DFT results

EuMg5 (P6/mmm) by HSE12s (remark: without LO-TO splitting) => highest optical phonon frequency at Γ 280 cm⁻¹
Pt5Ag3 (R-3m) by MACE-MPA-0 (machine-learned potential) (remark: without LO-TO splitting) => highest optical phonon frequency at Γ 201 cm⁻¹
W₆PtNi (P4/mmm, no. 123) by MACE-MPA-0 (machine-learned potential) (remark: without LO-TO splitting) => highest optical phonon frequency at Γ 139 cm⁻¹
Fe₂PtAgNi₄ (P4/mmm, no. 123) by MACE-MPA-0 (machine-learned potential) (remark: without LO-TO splitting) => highest optical phonon frequency at Γ 244 cm⁻¹